With r2SCAN+rVV10//rev-vdW-DF2, we obtain for the reaction SiH3CH3* → SiH2CH3* + H* on Si-terminated C54-TiSi2(111) (remark: not checked against measurements) a reaction energy relative to isolated adsorbed species, without coadsorbate interactions of -0.41 eV.
With hybrid DFT (HSE06), we obtain for C replacing O paired with an O vacancy defect in sapphire (Al<sub>2</sub>O<sub>3</sub>) (charge -1, spin 1/2, about C1 symmetry, nucleus: Al with 5 O at 1.86 to 1.97 Å, with the most spin) (remark: the isotropic part lacks core polarization) a smallest-magnitude principal component of A(²⁷Al) of 310 MHz, a principal ²⁷Al hyperfine coupling of second-largest magnitude of 310 MHz and a ²⁷Al principal hyperfine constant A<sub>ii</sub> (largest in magnitude) of 370 MHz.